Calculated properties

Q: What does r2SCAN meta-GGA give for orthorhombic Ag1 Cu1 Rb1 Ta1 Te4 (Ama2, orthorhombic)?
A: The modulus of rigidity is 7 GPa and the Young's modulus is 19 GPa.

Q: What does r2SCAN meta-GGA give for orthorhombic Ba1 O4 Si1 Zn1 (Pna21, orthorhombic)?
A: The modulus of rigidity is 36 GPa and the Young's modulus is 94 GPa.